Simulation summary

Calculations on NaSbSeS (P2/m) with PET-OMat-S (machine-learned potential) yield a formation energy of -0.6 eV per atom. With MS-PBEl, we obtain for Cs2AgAs (Cmcm) a formation energy of -0.4 eV per atom.